Computed values

r2SCAN run on a-InGaZnO4 cooled at a rate of 3 × 10¹² K/s, O atom (bonded to 1 In, 1 Ga and 1 Zn; 3.52 Å from the defect) at an O vacancy holding two H (charge +2; as one H on metal and a hydroxyl; the missing O was bonded to 3 In and 1 Zn; nearest metals In at 2.1 Å, In at 2.1 Å, In at 2.6 Å, Zn at 2.7 Å and Ga at 3.2 Å) (remark: not checked against measurements; a learned potential made the glass; without the cell's charged background, about 0.2 eV higher per unit of positive charge; with the core hole its sign may differ) finished: initial-state O 1s binding energy relative to the average for oxygen in the defect-free film = -0.04 eV, initial-state ΔBE(O 1s) vs. the same atom without the defect = 0.33 eV